DFT results

Q: What does DFT-r2SCAN give for As_Ge at the GeO$_2$/Ge(001) heterointerface (1.55×10¹⁴ cm⁻²) (remark: a nearly equal site gives another shift; energies inside the oxide are probably several eV too high; an idealized interface; this method failed its lab check)?
A: The ΔE vs. main interface site (Ge site, Ge interior) is 0.07 eV, the energy for Ge-site substitution in the sixth atomic plane of Ge with respect to the main interfacial site is 0.10 eV, the energy at the substitutional site in the third Ge atomic layer relative to the main interface site is 0.13 eV, the energy at the substitutional site in the second Ge atomic layer relative to the main interface site is 0.00 eV, the ΔE vs. main interface site (Ge site, atomic layer 1 of Ge) is 1.05 eV and the E(Ge site, bulk GeO$_2$) − E(main interface site) is 2.22 eV.

Q: What does r2SCAN with HSE06 band edges give for CuAl2 on AlAs(001) (remark: this method failed its lab check)?
A: The electron Schottky barrier is 0.88 eV and the hole Schottky barrier is 1.11 eV.

Q: What does r2SCAN with HSE06 band edges give for the largely disordered Mg$_3$Tl/amorphous Al$_2$O$_3$ interface, with 4.5 O/nm² at the interface (remark: a learned potential made the glass; doubtful)?
A: The hole Schottky barrier is 5.167 eV.

Task: estimate the HSE06+SOC result for an AlAs$_{0.8125}$Sb$_{0.1875}$/In$_{0.375}$Ga$_{0.625}$As heterostructure, coherently strained to (001)-oriented In$_{0.3125}$Ga$_{0.6875}$As.
Answer: conduction band discontinuity ΔE$_c$ (positive if higher in In$_{0.375}$Ga$_{0.625}$As) -0.559 eV, valence band discontinuity ΔE$_v$ (positive if higher in AlAs$_{0.8125}$Sb$_{0.1875}$) -0.301 eV, computed band gap of AlAs$_{0.8125}$Sb$_{0.1875}$ 1.615 eV and computed band gap of In$_{0.375}$Ga$_{0.625}$As 0.756 eV

Q: What does DFT-r2SCAN give for the crystalline V$_3$NbC$_4$/amorphous HfO$_2$ interface, with 2 O/nm² at the interface (remark: a learned potential made the glass)?
A: The work function of the separated electrode is 5.309 eV and the work of adhesion W$_{ad}$ for rigid separation is 2.373 J m⁻².

Task: estimate the DFT-r2SCAN result for Y2In on ZnSe(001).
Answer: areal energy density of the interface -1.89 J m⁻²

Task: estimate the DFT-r2SCAN result for Ga substituting for Ge or Si at the SiO$_2$/Si$_{0.75}$Ge$_{0.25}$(001) interface (0.83×10¹⁴ cm⁻²) (remark: a nearly equal site gives another shift; includes band bending; an idealized interface; this method failed its lab check).
Answer: upward shift of the SiO$_2$ band edges relative to those of Si$_{0.75}$Ge$_{0.25}$ caused by the dopant 0.22 eV

Q: What does r2SCAN with HSE06 band edges give for AlGaN$_2$ (0001) with an YCo$_2$ overlayer (remark: this method failed its lab check)?
A: The electron Schottky barrier is 0.70 eV and the hole Schottky barrier is 3.48 eV.

Q: What does r2SCAN+rVV10 give for Rh (111) deposited on PbWO$_4$ (101) (remark: this method failed a lab check: a work of adhesion's change between two substrates)?
A: The reversible work per unit area to separate the interface into two free surfaces is 0.90 J m⁻², the work of adhesion W$_{ad}$ (at most 2γ_metal) is 0.90 J m⁻² and the Young contact angle θ$_Y$ is 132 degrees.

Task: estimate the r2SCAN+rVV10 result for orthorhombic AuSn$_4$ (010) grown on monoclinic CuAl (001).
Answer: work per unit area to separate the interface into two free surfaces 1.93 J m⁻², shortest interfacial contact distance 2.62 Å and contact potential -0.22 eV

Q: What does r2SCAN+rVV10 with HSE06 band edges give for the cubic CaTe (100)/tetragonal ZrO$_2$ (001) heterointerface?
A: The valence band discontinuity ΔE$_v$ (positive if higher in CaTe) is 3.90 eV and the conduction band discontinuity ΔE$_c$ (positive if higher in CaTe) is 0.24 eV.

Q: What does r2SCAN+rVV10 give for cubic CdS (100) grown on L-Mg$_2$NF (001)?
A: The work per unit area to separate the interface into two free surfaces is 1.10 J m⁻², the shortest interfacial contact distance is 2.25 Å and the interfacial dipole energy is 0.72 eV.